A Si dopant on a Sn site in tetragonal rutile SnO2 (charge +1, spin 1/2, about C2v symmetry, nucleus: Sn with 6 O at 2.06 to 2.11 Å, 4.85 Å from the atom with the most spin) was studied in PBEsol on HSE06 geometries, where its Voronoi spin population of the atom equals -0.001 electrons.

A pair made of a S substitutional and an Al substitutional in Si (charge 0, spin 1/2, about Cs symmetry, nucleus: Si with 1 S at 2.30 Å and 3 Si at 2.34 to 2.38 Å, 4.16 Å from the atom with the most spin, mean of 2 alike) was studied in r2SCAN on HSE06 geometries, where its Voronoi spin population of the atom equals 0.044 electrons.

Antisite N on the Si sublattice in beta-Si3N4 (charge +2, spin 1/2, about Cs symmetry, nucleus: Si with 4 N at 1.72 to 1.73 Å, 1.72 Å from the atom with the most spin, the lower in isotropic coupling's size of 2 such) was studied in DD-PBE0 on HSE06 geometries, where its Voronoi spin population of the atom equals 0.011 electrons.

Within PBEsol on HSE06 geometries, interstitial Au in monoclinic HfO2 [P21/c] (charge +2, spin 1/2, about Ci symmetry, nucleus: Hf with 7 O at 2.04 to 2.22 Å, 2.99 Å from the atom with the most spin, mean of 2 alike) (remark: this charge is never the stable one) is found to have a Voronoi spin population of the atom of -0.003 electrons.